Relaxed structures from a DFT study of interstitial F next to interstitial O in Si (Fd-3m)

They can include metastable forms and reference structures, such as a clean host or a free molecule. Learned potentials proposed many of the starting structures, and made any amorphous part.

A periodic cell (FOSi216, charge -1), relaxed in HSE06:
218
Lattice="16.3327 0 0 0 0 16.3327 0 -16.3327 0" pbc="T T T"
Si 0.679 -15.651 0.685
Si 6.121 -15.654 0.679
Si 11.557 -15.648 0.701
Si 3.403 -12.935 0.678
Si 8.844 -12.93 0.685
Si 14.286 -12.918 0.701
Si 0.685 -10.184 0.687
Si 6.124 -10.21 0.679
Si 11.568 -10.205 0.685
Si 3.405 -7.485 0.67
Si 8.848 -7.486 0.679
Si 14.292 -7.483 0.679
Si 0.681 -4.761 0.674
Si 6.124 -4.766 0.67
Si 11.574 -4.764 0.678
Si 3.4 -2.043 0.674
Si 8.823 -2.046 0.687
Si 14.29 -2.04 0.685
Si 4.764 -14.294 2.041
Si 15.65 -14.291 2.048
Si 2.041 -11.565 2.029
Si 7.484 -11.569 2.045
Si 4.763 -8.848 2.035
Si 10.208 -8.845 2.045
Si 15.649 -8.847 2.04
Si 2.044 -6.128 2.031
Si 7.487 -6.125 2.035
Si 12.932 -6.126 2.041
Si 4.767 -3.405 2.031
Si 10.204 -3.402 2.029
Si 15.655 -3.404 2.042
Si 2.043 -0.684 2.042
Si 7.486 -0.678 2.04
Si 12.929 -0.678 2.048
Si 10.201 -14.286 2.058
Si 12.925 -11.562 2.058
Si 3.406 -15.653 3.4
Si 8.843 -15.655 3.411
Si 14.301 -15.662 3.413
Si 0.684 -12.92 3.392
Si 6.126 -12.935 3.404
Si 11.572 -12.934 3.418
Si 3.408 -10.218 3.394
Si 8.851 -10.212 3.404
Si 14.293 -10.204 3.411
Si 0.687 -7.504 3.383
Si 6.13 -7.491 3.395
Si 11.574 -7.487 3.404
Si 3.411 -4.772 3.39
Si 8.857 -4.769 3.394
Si 14.292 -4.767 3.4
Si 0.684 -2.045 3.405
Si 6.142 -2.048 3.383
Si 11.559 -2.045 3.392
Si 2.038 -14.282 4.748
Si 15.658 -6.159 4.731
Si 12.921 -3.4 4.748
Si 4.798 -0.686 4.731
Si 7.484 -14.293 4.772
Si 12.938 -14.299 4.775
Si 4.766 -11.574 4.764
Si 10.21 -11.571 4.772
Si 15.653 -11.573 4.766
Si 2.046 -8.861 4.752
Si 7.49 -8.851 4.762
Si 12.932 -8.845 4.772
Si 4.772 -6.133 4.757
Si 10.213 -6.128 4.764
Si 2.055 -3.416 4.752
Si 7.5 -3.407 4.752
Si 10.212 -0.681 4.766
Si 15.662 -0.69 4.777
Si 0.719 -15.654 6.121
Si 6.12 -15.655 6.13
Si 11.578 -15.665 6.137
Si 3.4 -12.932 6.121
Si 8.852 -12.937 6.131
Si 14.304 -12.939 6.137
Si 0.682 -10.211 6.123
Si 6.135 -10.22 6.121
Si 11.575 -10.213 6.131
Si 3.42 -7.515 6.11
Si 8.858 -7.496 6.121
Si 14.293 -7.482 6.13
Si 0.715 -4.844 6.072
Si 6.154 -4.782 6.11
Si 11.571 -4.762 6.121
Si 3.483 -2.076 6.072
Si 14.293 -2.08 6.121
Si 8.849 -2.043 6.123
Si 15.66 -3.536 7.396
Si 2.175 -0.689 7.396
Si 4.759 -14.287 7.495
Si 10.214 -14.295 7.492
Si 15.662 -14.302 7.498
Si 2.043 -11.57 7.487
Si 7.493 -11.574 7.488
Si 12.934 -11.576 7.492
Si 4.778 -8.864 7.482
Si 10.213 -8.854 7.488
Si 15.655 -8.848 7.486
Si 2.075 -6.162 7.472
Si 7.503 -6.14 7.482
Si 12.925 -6.12 7.495
Si 4.801 -3.436 7.472
Si 10.209 -3.404 7.487
Si 7.487 -0.683 7.486
Si 12.94 -0.691 7.498
F 15.85 -0.878 7.919
Si 0.718 -2.08 8.584
Si 8.845 -15.652 8.85
Si 0.674 -12.922 8.849
Si 6.125 -12.927 8.847
Si 3.405 -10.21 8.846
Si 8.853 -10.214 8.848
Si 14.291 -10.207 8.85
Si 0.686 -7.488 8.843
Si 6.157 -7.518 8.841
Si 11.566 -7.487 8.847
Si 3.482 -4.843 8.825
Si 8.849 -4.766 8.846
Si 6.127 -2.048 8.843
Si 11.561 -2.035 8.849
Si 3.411 -15.659 8.855
Si 14.274 -15.635 8.886
Si 11.556 -12.917 8.859
Si 14.298 -4.772 8.855
Si 2.09 -3.451 10.044
O 0.225 -1.587 10.077
Si 2.016 -14.296 10.213
Si 7.481 -14.291 10.209
Si 12.905 -14.266 10.222
Si 4.76 -11.571 10.211
Si 10.201 -11.562 10.215
Si 15.648 -11.564 10.217
Si 7.501 -8.863 10.21
Si 2.044 -8.848 10.207
Si 12.93 -8.842 10.209
Si 4.811 -6.172 10.202
Si 10.21 -6.122 10.212
Si 15.663 -6.125 10.212
Si 7.486 -3.405 10.207
Si 12.935 -3.378 10.213
Si 4.763 -0.692 10.212
Si 10.203 -0.677 10.217
Si 15.448 -0.477 10.557
Si 0.709 -4.716 11.502
Si 3.354 -2.071 11.502
Si 6.121 -15.657 11.568
Si 11.543 -15.631 11.585
Si 3.394 -12.938 11.566
Si 8.833 -12.922 11.572
Si 14.269 -12.904 11.585
Si 0.68 -10.203 11.573
Si 6.119 -10.204 11.569
Si 11.56 -10.195 11.572
Si 3.4 -7.479 11.566
Si 8.843 -7.48 11.569
Si 14.296 -7.482 11.568
Si 6.117 -4.761 11.566
Si 11.576 -4.755 11.566
Si 8.842 -2.041 11.573
Si 0.648 -15.508 11.715
Si 14.146 -2.009 11.715
Si 4.757 -14.296 12.928
Si 10.186 -14.277 12.942
Si 2.038 -11.567 12.934
Si 7.475 -11.563 12.933
Si 12.916 -11.547 12.942
Si 4.757 -8.841 12.928
Si 10.202 -8.836 12.933
Si 15.651 -8.842 12.934
Si 2.024 -6.096 12.901
Si 7.48 -6.119 12.928
Si 12.935 -6.118 12.928
Si 4.734 -3.385 12.901
Si 10.206 -3.4 12.934
Si 15.651 -3.387 12.906
Si 2.026 -0.679 12.906
Si 7.481 -0.68 12.934
Si 15.615 -14.185 13.034
Si 12.824 -0.643 13.034
Si 3.394 -15.667 14.28
Si 8.834 -15.649 14.3
Si 14.268 -15.629 14.33
Si 6.116 -12.93 14.29
Si 11.56 -12.921 14.299
Si 3.402 -10.205 14.289
Si 8.842 -10.204 14.292
Si 14.288 -10.195 14.3
Si 0.684 -7.469 14.277
Si 6.121 -7.483 14.288
Si 11.569 -7.478 14.29
Si 3.395 -4.756 14.274
Si 8.844 -4.764 14.289
Si 14.305 -4.756 14.28
Si 0.67 -2.032 14.282
Si 6.108 -2.045 14.277
Si 0.679 -12.872 14.354
Si 11.511 -2.041 14.354
Si 2.039 -8.836 15.64
Si 4.757 -6.118 15.639
Si 15.652 -6.122 15.648
Si 2.036 -3.397 15.641
Si 7.475 -3.4 15.64
Si 4.761 -0.68 15.648
Si 2.041 -14.295 15.651
Si 7.477 -14.287 15.656
Si 12.911 -14.273 15.681
Si 4.76 -11.569 15.651
Si 10.201 -11.562 15.659
Si 15.642 -11.532 15.691
Si 7.482 -8.843 15.651
Si 12.925 -8.838 15.656
Si 10.208 -6.121 15.651
Si 12.934 -3.402 15.651
Si 10.171 -0.671 15.691
Si 15.647 -0.676 15.656

A periodic cell (FOSi216, charge +1), relaxed in HSE06:
218
Lattice="16.3327 0 0 0 0 16.3327 0 -16.3327 0" pbc="T T T"
Si 0.682 -15.65 0.687
Si 6.143 -15.647 0.701
Si 11.564 -15.649 0.687
Si 3.396 -12.926 0.68
Si 8.844 -12.926 0.682
Si 14.288 -12.925 0.687
Si 0.68 -10.212 0.679
Si 6.122 -10.207 0.678
Si 11.565 -10.205 0.682
Si 3.407 -7.495 0.671
Si 8.846 -7.483 0.678
Si 14.286 -7.504 0.701
Si 0.686 -4.779 0.695
Si 6.135 -4.768 0.671
Si 11.565 -4.756 0.68
Si 3.418 -2.047 0.695
Si 8.85 -2.041 0.679
Si 14.289 -2.043 0.687
Si 4.757 -14.287 2.037
Si 10.204 -14.286 2.043
Si 15.65 -14.288 2.043
Si 2.038 -11.57 2.044
Si 7.481 -11.566 2.039
Si 12.925 -11.565 2.043
Si 15.65 -8.87 2.039
Si 4.763 -8.85 2.041
Si 10.205 -8.842 2.039
Si 2.05 -6.145 2.039
Si 7.489 -6.124 2.041
Si 12.926 -6.118 2.037
Si 4.784 -3.412 2.039
Si 10.209 -3.398 2.044
Si 15.653 -3.408 2.04
Si 2.047 -0.682 2.04
Si 7.509 -0.678 2.04
Si 12.927 -0.678 2.043
Si 3.403 -15.651 3.4
Si 14.29 -15.651 3.4
Si 8.847 -15.645 3.406
Si 0.676 -12.93 3.405
Si 6.114 -12.926 3.396
Si 11.562 -12.923 3.401
Si 3.401 -10.211 3.401
Si 8.842 -10.203 3.397
Si 14.284 -10.208 3.406
Si 0.686 -7.519 3.382
Si 6.127 -7.488 3.398
Si 11.565 -7.475 3.396
Si 3.421 -4.782 3.384
Si 8.85 -4.762 3.401
Si 14.29 -4.764 3.4
Si 0.688 -2.049 3.392
Si 6.158 -2.047 3.382
Si 11.569 -2.037 3.405
Si 15.65 -6.168 4.716
Si 2.06 -3.421 4.73
Si 4.807 -0.678 4.716
Si 15.657 -0.685 4.747
Si 2.037 -14.293 4.766
Si 7.472 -14.285 4.753
Si 12.926 -14.287 4.756
Si 4.757 -11.57 4.763
Si 10.201 -11.562 4.758
Si 15.65 -11.561 4.761
Si 2.042 -8.858 4.766
Si 7.485 -8.846 4.762
Si 12.924 -8.833 4.753
Si 4.771 -6.132 4.764
Si 10.209 -6.118 4.763
Si 7.497 -3.403 4.766
Si 12.932 -3.398 4.766
Si 10.2 -0.678 4.761
Si 0.709 -4.841 6.04
Si 3.48 -2.071 6.04
Si 0.688 -15.68 6.117
Si 6.125 -15.652 6.119
Si 11.549 -15.634 6.112
Si 3.399 -12.935 6.127
Si 8.823 -12.917 6.106
Si 14.273 -12.91 6.112
Si 0.679 -10.214 6.132
Si 6.118 -10.207 6.118
Si 11.556 -10.184 6.106
Si 3.41 -7.498 6.12
Si 8.846 -7.479 6.118
Si 14.291 -7.486 6.118
Si 6.137 -4.771 6.12
Si 11.574 -4.76 6.127
Si 8.853 -2.04 6.132
Si 14.319 -2.049 6.117
Si 15.681 -3.513 7.377
Si 2.152 -0.709 7.377
Si 4.762 -14.294 7.485
Si 10.172 -14.272 7.471
Si 15.674 -14.263 7.457
Si 2.039 -11.579 7.494
Si 7.473 -11.561 7.483
Si 12.911 -11.533 7.471
Si 4.763 -8.852 7.486
Si 10.2 -8.834 7.483
Si 15.65 -8.845 7.482
Si 2.049 -6.141 7.475
Si 7.491 -6.124 7.486
Si 12.933 -6.123 7.484
Si 4.78 -3.41 7.475
Si 10.218 -3.4 7.494
Si 7.484 -0.678 7.482
Si 12.902 -0.702 7.457
Si 13.934 -15.295 8.625
Si 0.856 -2.217 8.585
Si 3.411 -15.678 8.835
Si 8.834 -15.642 8.843
Si 6.119 -12.928 8.844
Si 11.407 -12.768 8.795
Si 3.4 -10.212 8.85
Si 14.281 -10.195 8.843
Si 8.788 -10.149 8.836
Si 0.683 -7.49 8.843
Si 6.109 -7.47 8.841
Si 11.567 -7.48 8.844
Si 3.414 -4.775 8.832
Si 8.851 -4.761 8.85
Si 14.317 -4.772 8.835
Si 6.129 -2.044 8.843
Si 0.671 -12.928 8.871
Si 11.567 -2.032 8.871
O 16.126 -1.154 9.273
F 14.572 -15.93 10.199
Si 2.046 -14.316 10.201
Si 7.477 -14.283 10.209
Si 12.703 -14.064 10.182
Si 4.761 -11.571 10.21
Si 15.639 -11.552 10.209
Si 10.113 -11.474 10.223
Si 2.041 -8.848 10.207
Si 7.452 -8.813 10.212
Si 12.922 -8.838 10.209
Si 4.76 -6.121 10.207
Si 10.21 -6.122 10.21
Si 15.656 -6.135 10.209
Si 2.062 -3.423 10.205
Si 7.487 -3.402 10.207
Si 12.955 -3.407 10.201
Si 4.774 -0.684 10.209
Si 10.191 -0.667 10.209
Si 15.714 -0.741 10.767
Si 6.127 -15.651 11.572
Si 11.546 -15.623 11.551
Si 3.401 -12.941 11.566
Si 8.828 -12.916 11.572
Si 14.262 -12.906 11.551
Si 0.679 -10.204 11.57
Si 6.117 -10.204 11.569
Si 11.555 -10.189 11.572
Si 3.402 -7.486 11.567
Si 8.843 -7.478 11.569
Si 14.29 -7.488 11.572
Si 0.682 -4.775 11.57
Si 6.125 -4.763 11.567
Si 11.58 -4.762 11.566
Si 3.414 -2.043 11.57
Si 8.844 -2.04 11.57
Si 0.821 -15.588 11.772
Si 14.227 -2.182 11.772
Si 4.767 -14.294 12.936
Si 10.194 -14.278 12.935
Si 2.037 -11.574 12.923
Si 7.474 -11.56 12.938
Si 12.917 -11.555 12.935
Si 4.76 -8.846 12.93
Si 10.199 -8.835 12.938
Si 15.65 -8.847 12.933
Si 2.045 -6.129 12.934
Si 7.485 -6.121 12.93
Si 12.933 -6.128 12.936
Si 4.768 -3.406 12.934
Si 10.213 -3.398 12.923
Si 7.486 -0.678 12.933
Si 15.622 -14.255 12.967
Si 15.684 -3.487 13.033
Si 2.127 -0.712 13.033
Si 12.894 -0.651 12.967
Si 8.839 -15.646 14.295
Si 14.285 -15.646 14.316
Si 0.671 -12.906 14.306
Si 6.119 -12.925 14.296
Si 11.563 -12.924 14.294
Si 3.4 -10.212 14.285
Si 8.843 -10.204 14.294
Si 14.285 -10.2 14.295
Si 0.68 -7.491 14.294
Si 6.126 -7.487 14.287
Si 11.564 -7.48 14.296
Si 3.406 -4.767 14.294
Si 8.852 -4.761 14.285
Si 14.287 -4.816 14.35
Si 0.695 -2.056 14.338
Si 6.13 -2.041 14.294
Si 11.545 -2.032 14.306
Si 3.455 -15.647 14.35
Si 2.042 -8.855 15.648
Si 4.769 -6.13 15.649
Si 7.494 -3.403 15.648
Si 2.035 -14.288 15.655
Si 7.482 -14.285 15.656
Si 12.92 -14.281 15.663
Si 4.757 -11.567 15.653
Si 10.203 -11.564 15.655
Si 15.643 -11.558 15.662
Si 7.483 -8.844 15.653
Si 12.924 -8.843 15.656
Si 15.658 -6.16 15.688
Si 10.206 -6.118 15.653
Si 2.058 -3.419 15.68
Si 12.927 -3.396 15.654
Si 4.799 -0.687 15.688
Si 10.196 -0.671 15.662
Si 15.652 -0.68 15.667

A periodic cell (FOSi216, charge -1), relaxed in HSE06:
218
Lattice="16.3327 0 0 0 0 16.3327 0 -16.3327 0" pbc="T T T"
Si 11.568 -15.651 0.687
Si 0.684 -15.65 0.689
Si 6.138 -15.648 0.693
Si 3.403 -12.925 0.683
Si 8.851 -12.93 0.682
Si 14.29 -12.929 0.687
Si 0.681 -10.208 0.682
Si 6.127 -10.211 0.681
Si 11.569 -10.212 0.682
Si 3.408 -7.496 0.675
Si 8.85 -7.488 0.681
Si 14.287 -7.499 0.693
Si 0.685 -4.779 0.697
Si 6.135 -4.769 0.675
Si 11.564 -4.764 0.683
Si 3.418 -2.046 0.697
Si 8.847 -2.042 0.682
Si 14.289 -2.045 0.689
Si 4.764 -14.287 2.039
Si 10.208 -14.288 2.046
Si 15.653 -14.289 2.048
Si 2.04 -11.57 2.043
Si 7.488 -11.57 2.043
Si 12.927 -11.569 2.046
Si 4.766 -8.852 2.043
Si 15.649 -8.856 2.033
Si 10.209 -8.849 2.043
Si 2.05 -6.144 2.044
Si 7.491 -6.127 2.043
Si 12.926 -6.125 2.039
Si 4.783 -3.411 2.044
Si 10.209 -3.401 2.043
Si 15.654 -3.408 2.045
Si 2.047 -0.682 2.045
Si 7.495 -0.677 2.033
Si 12.928 -0.681 2.048
Si 8.833 -15.651 3.388
Si 3.404 -15.645 3.399
Si 14.285 -15.646 3.403
Si 0.675 -12.918 3.403
Si 6.121 -12.928 3.402
Si 11.581 -12.942 3.407
Si 3.401 -10.211 3.405
Si 8.853 -10.214 3.405
Si 14.29 -10.194 3.388
Si 0.685 -7.515 3.389
Si 6.13 -7.491 3.402
Si 11.567 -7.482 3.402
Si 3.419 -4.78 3.391
Si 8.85 -4.762 3.405
Si 14.285 -4.765 3.399
Si 0.683 -2.044 3.402
Si 6.154 -2.046 3.389
Si 11.557 -2.036 3.403
Si 15.639 -11.545 4.743
Si 15.647 -6.16 4.725
Si 2.057 -3.418 4.738
Si 4.799 -0.676 4.725
Si 10.184 -0.667 4.743
Si 2.035 -14.289 4.76
Si 7.483 -14.287 4.757
Si 12.936 -14.297 4.782
Si 4.759 -11.571 4.766
Si 10.215 -11.576 4.766
Si 2.042 -8.857 4.773
Si 7.491 -8.852 4.764
Si 12.926 -8.844 4.757
Si 4.772 -6.133 4.767
Si 10.21 -6.12 4.766
Si 7.496 -3.403 4.773
Si 12.928 -3.396 4.76
Si 15.653 -0.681 4.759
Si 0.692 -15.661 6.119
Si 6.131 -15.653 6.121
Si 11.568 -15.664 6.121
Si 3.396 -12.935 6.127
Si 8.844 -12.937 6.123
Si 14.303 -12.929 6.121
Si 0.678 -10.219 6.123
Si 6.125 -10.211 6.122
Si 11.576 -10.205 6.123
Si 3.412 -7.496 6.123
Si 8.85 -7.486 6.122
Si 14.292 -7.492 6.121
Si 0.705 -4.83 6.057
Si 6.135 -4.773 6.123
Si 11.574 -4.757 6.127
Si 3.469 -2.066 6.057
Si 14.3 -2.053 6.119
Si 8.858 -2.039 6.123
Si 15.67 -3.496 7.387
Si 2.135 -0.698 7.387
Si 4.764 -14.294 7.484
Si 10.217 -14.285 7.479
Si 15.685 -14.268 7.46
Si 2.036 -11.581 7.497
Si 7.485 -11.568 7.482
Si 12.924 -11.578 7.479
Si 4.767 -8.852 7.487
Si 15.652 -8.855 7.483
Si 10.207 -8.846 7.482
Si 2.048 -6.139 7.479
Si 7.491 -6.128 7.487
Si 12.934 -6.125 7.484
Si 4.778 -3.409 7.479
Si 10.22 -3.397 7.497
Si 7.494 -0.68 7.483
Si 12.908 -0.713 7.46
Si 13.568 -14.929 8.131
Si 0.789 -2.15 8.612
Si 3.41 -15.673 8.839
Si 8.85 -15.641 8.836
Si 6.126 -12.931 8.844
Si 11.456 -12.817 8.838
Si 3.402 -10.213 8.844
Si 8.793 -10.154 8.841
Si 14.28 -10.211 8.836
Si 0.683 -7.495 8.842
Si 6.103 -7.464 8.843
Si 11.57 -7.487 8.844
Si 3.391 -4.752 8.839
Si 8.852 -4.763 8.844
Si 14.312 -4.771 8.839
Si 6.134 -2.044 8.842
Si 0.682 -12.946 8.864
Si 11.585 -2.043 8.864
O 16.047 -1.075 9.251
Si 2.05 -14.315 10.214
Si 7.489 -14.289 10.206
Si 12.784 -14.145 10.188
Si 4.764 -11.572 10.208
Si 15.643 -11.57 10.204
Si 10.125 -11.486 10.213
Si 2.043 -8.853 10.207
Si 12.928 -8.85 10.206
Si 7.451 -8.812 10.208
Si 4.748 -6.109 10.204
Si 10.211 -6.125 10.208
Si 15.656 -6.136 10.208
Si 2.027 -3.388 10.203
Si 7.492 -3.403 10.207
Si 12.954 -3.411 10.214
Si 4.776 -0.684 10.208
Si 10.209 -0.672 10.204
F 14.493 -15.856 10.495
Si 15.616 -0.644 10.742
Si 6.133 -15.652 11.57
Si 11.567 -15.631 11.556
Si 3.408 -12.942 11.569
Si 8.837 -12.917 11.57
Si 14.27 -12.927 11.556
Si 0.678 -10.215 11.565
Si 6.122 -10.206 11.567
Si 11.556 -10.198 11.57
Si 3.403 -7.488 11.565
Si 8.845 -7.483 11.567
Si 14.291 -7.494 11.57
Si 0.682 -4.775 11.571
Si 6.128 -4.764 11.565
Si 11.581 -4.769 11.569
Si 3.414 -2.043 11.571
Si 8.854 -2.039 11.565
Si 0.829 -15.609 11.766
Si 14.248 -2.19 11.766
Si 4.774 -14.295 12.937
Si 10.202 -14.29 12.925
Si 2.04 -11.576 12.926
Si 7.481 -11.567 12.933
Si 12.929 -11.563 12.925
Si 15.653 -8.853 12.93
Si 4.764 -8.849 12.928
Si 10.206 -8.842 12.933
Si 2.047 -6.131 12.931
Si 7.488 -6.125 12.928
Si 12.934 -6.135 12.937
Si 4.77 -3.408 12.931
Si 10.215 -3.401 12.926
Si 7.492 -0.681 12.93
Si 15.648 -14.258 12.967
Si 15.683 -3.492 13.034
Si 2.131 -0.712 13.034
Si 12.897 -0.677 12.967
Si 14.291 -15.653 14.304
Si 3.456 -15.648 14.349
Si 8.843 -15.645 14.293
Si 0.676 -12.908 14.315
Si 6.126 -12.926 14.296
Si 11.569 -12.93 14.284
Si 3.403 -10.213 14.285
Si 8.847 -10.208 14.291
Si 14.284 -10.204 14.293
Si 0.681 -7.492 14.291
Si 6.129 -7.49 14.288
Si 11.565 -7.487 14.296
Si 3.407 -4.768 14.294
Si 8.852 -4.764 14.285
Si 14.287 -4.817 14.349
Si 0.697 -2.058 14.337
Si 6.131 -2.042 14.291
Si 11.547 -2.037 14.315
Si 2.043 -8.855 15.647
Si 7.494 -3.404 15.647
Si 2.043 -14.288 15.66
Si 7.486 -14.288 15.656
Si 12.926 -14.287 15.657
Si 4.763 -11.569 15.652
Si 10.209 -11.57 15.65
Si 15.645 -11.557 15.664
Si 7.488 -8.849 15.653
Si 12.927 -8.847 15.656
Si 15.658 -6.157 15.684
Si 4.77 -6.131 15.651
Si 10.208 -6.124 15.652
Si 2.059 -3.419 15.682
Si 12.927 -3.404 15.66
Si 4.796 -0.687 15.684
Si 10.196 -0.674 15.665
Si 15.653 -0.681 15.667

A periodic cell (FOSi216, net moment 1 μB), relaxed in HSE06:
218
Lattice="16.3327 0 0 0 0 16.3327 0 -16.3327 0" pbc="T T T"
Si 0.68 -15.648 0.686
Si 6.127 -15.65 0.682
Si 11.56 -15.648 0.699
Si 3.405 -12.928 0.679
Si 8.845 -12.928 0.686
Si 14.287 -12.921 0.699
Si 0.683 -10.192 0.683
Si 6.125 -10.208 0.679
Si 11.568 -10.206 0.686
Si 3.405 -7.486 0.67
Si 8.847 -7.486 0.679
Si 14.289 -7.488 0.682
Si 0.68 -4.765 0.678
Si 6.126 -4.766 0.67
Si 11.567 -4.766 0.679
Si 3.404 -2.041 0.678
Si 8.831 -2.044 0.683
Si 14.287 -2.04 0.686
Si 4.769 -14.288 2.038
Si 15.65 -14.29 2.049
Si 2.043 -11.562 2.032
Si 7.485 -11.567 2.044
Si 15.647 -8.855 2.037
Si 4.764 -8.847 2.036
Si 10.207 -8.846 2.044
Si 2.044 -6.131 2.03
Si 7.486 -6.125 2.036
Si 12.927 -6.129 2.038
Si 4.771 -3.405 2.03
Si 10.201 -3.403 2.032
Si 15.652 -3.406 2.039
Si 2.045 -0.681 2.039
Si 7.495 -0.676 2.037
Si 12.929 -0.679 2.049
Si 10.204 -14.286 2.056
Si 12.925 -11.565 2.056
Si 8.847 -15.653 3.411
Si 14.299 -15.66 3.413
Si 3.41 -15.649 3.393
Si 0.683 -12.917 3.392
Si 6.128 -12.932 3.405
Si 11.573 -12.934 3.417
Si 3.408 -10.214 3.397
Si 8.85 -10.211 3.404
Si 14.292 -10.208 3.411
Si 0.687 -7.512 3.376
Si 6.13 -7.491 3.396
Si 11.571 -7.489 3.405
Si 3.415 -4.775 3.385
Si 8.853 -4.769 3.397
Si 14.288 -4.771 3.393
Si 0.683 -2.044 3.395
Si 6.151 -2.048 3.376
Si 11.556 -2.044 3.392
Si 2.051 -14.272 4.741
Si 15.649 -6.171 4.717
Si 2.055 -3.416 4.738
Si 12.911 -3.412 4.741
Si 4.81 -0.677 4.717
Si 7.488 -14.29 4.77
Si 12.938 -14.298 4.776
Si 4.769 -11.57 4.763
Si 10.21 -11.571 4.77
Si 15.652 -11.573 4.768
Si 2.044 -8.86 4.754
Si 7.49 -8.85 4.761
Si 12.929 -8.849 4.77
Si 4.772 -6.133 4.756
Si 10.209 -6.13 4.763
Si 7.499 -3.405 4.754
Si 10.213 -0.681 4.768
Si 15.664 -0.692 4.769
Si 0.719 -4.859 6.044
Si 3.498 -2.08 6.044
Si 6.127 -15.652 6.127
Si 11.578 -15.663 6.138
Si 0.722 -15.638 6.105
Si 3.405 -12.926 6.122
Si 8.854 -12.934 6.131
Si 14.303 -12.939 6.138
Si 0.682 -10.211 6.124
Si 6.136 -10.216 6.122
Si 11.573 -10.214 6.131
Si 3.422 -7.513 6.11
Si 8.855 -7.496 6.122
Si 14.291 -7.488 6.127
Si 6.153 -4.783 6.11
Si 11.565 -4.766 6.122
Si 14.278 -2.083 6.105
Si 8.85 -2.043 6.124
Si 15.633 -3.593 7.366
Si 2.232 -0.661 7.366
Si 4.769 -14.28 7.489
Si 10.215 -14.294 7.492
Si 15.661 -14.299 7.505
Si 2.044 -11.568 7.487
Si 7.494 -11.571 7.487
Si 12.933 -11.575 7.492
Si 4.776 -8.862 7.483
Si 10.21 -8.855 7.487
Si 15.651 -8.852 7.485
Si 2.058 -6.167 7.465
Si 7.501 -6.137 7.483
Si 12.919 -6.129 7.489
Si 4.806 -3.419 7.465
Si 10.207 -3.404 7.487
Si 7.491 -0.679 7.485
Si 12.938 -0.689 7.505
F 15.831 -0.859 7.843
Si 0.619 -1.98 8.421
Si 0.675 -12.919 8.85
Si 6.13 -12.923 8.848
Si 3.406 -10.21 8.847
Si 8.846 -10.207 8.848
Si 0.683 -7.495 8.844
Si 6.14 -7.501 8.839
Si 11.563 -7.49 8.848
Si 3.448 -4.808 8.795
Si 8.849 -4.767 8.847
Si 6.134 -2.044 8.844
Si 11.558 -2.036 8.85
Si 3.426 -15.644 8.865
Si 8.847 -15.65 8.851
Si 14.268 -15.629 8.91
Si 11.555 -12.916 8.858
Si 14.289 -10.208 8.851
Si 14.283 -4.787 8.865
O 0.281 -1.641 9.987
Si 2.02 -14.29 10.214
Si 7.485 -14.288 10.21
Si 12.9 -14.261 10.237
Si 4.762 -11.57 10.211
Si 10.198 -11.559 10.215
Si 15.648 -11.564 10.218
Si 2.042 -8.851 10.208
Si 7.49 -8.851 10.21
Si 12.927 -8.846 10.21
Si 4.785 -6.146 10.203
Si 10.209 -6.123 10.211
Si 15.653 -6.141 10.211
Si 2.138 -3.499 10.208
Si 7.49 -3.403 10.208
Si 12.929 -3.381 10.214
Si 4.78 -0.681 10.211
Si 10.203 -0.676 10.218
Si 15.496 -0.524 10.541
Si 0.662 -4.745 11.549
Si 3.384 -2.023 11.549
Si 6.13 -15.649 11.576
Si 11.541 -15.633 11.589
Si 3.398 -12.934 11.568
Si 8.836 -12.919 11.574
Si 14.272 -12.902 11.589
Si 0.679 -10.205 11.574
Si 6.119 -10.202 11.569
Si 11.559 -10.197 11.574
Si 3.395 -7.478 11.563
Si 8.841 -7.479 11.569
Si 14.288 -7.491 11.576
Si 6.117 -4.756 11.563
Si 11.574 -4.759 11.568
Si 8.844 -2.039 11.574
Si 0.663 -15.525 11.705
Si 14.164 -2.023 11.705
Si 4.76 -14.291 12.932
Si 10.187 -14.276 12.945
Si 2.039 -11.567 12.933
Si 7.477 -11.56 12.933
Si 12.915 -11.548 12.945
Si 4.758 -8.838 12.926
Si 10.2 -8.838 12.933
Si 15.65 -8.847 12.937
Si 2.031 -6.11 12.918
Si 7.478 -6.119 12.926
Si 12.931 -6.121 12.932
Si 4.749 -3.392 12.918
Si 10.206 -3.4 12.933
Si 15.637 -3.388 12.939
Si 2.027 -0.666 12.939
Si 7.486 -0.678 12.937
Si 15.617 -14.201 13.021
Si 12.84 -0.645 13.021
Si 3.404 -15.654 14.297
Si 8.837 -15.647 14.303
Si 14.271 -15.632 14.327
Si 0.68 -12.881 14.344
Si 6.12 -12.926 14.292
Si 11.56 -12.921 14.301
Si 3.402 -10.203 14.286
Si 8.842 -10.203 14.293
Si 14.286 -10.198 14.303
Si 0.677 -7.477 14.286
Si 6.121 -7.482 14.287
Si 11.565 -7.481 14.292
Si 3.394 -4.755 14.282
Si 8.843 -4.763 14.286
Si 14.293 -4.765 14.297
Si 0.672 -2.033 14.298
Si 6.117 -2.038 14.286
Si 11.52 -2.041 14.344
Si 2.04 -8.84 15.643
Si 4.759 -6.12 15.641
Si 7.479 -3.401 15.643
Si 2.041 -14.288 15.658
Si 7.48 -14.284 15.657
Si 12.913 -14.274 15.679
Si 4.761 -11.564 15.65
Si 10.201 -11.562 15.66
Si 15.643 -11.541 15.684
Si 7.482 -8.842 15.651
Si 12.923 -8.841 15.657
Si 10.204 -6.122 15.65
Si 15.65 -6.127 15.656
Si 2.037 -3.398 15.651
Si 12.928 -3.401 15.658
Si 4.766 -0.678 15.656
Si 10.18 -0.671 15.684
Si 15.645 -0.673 15.662
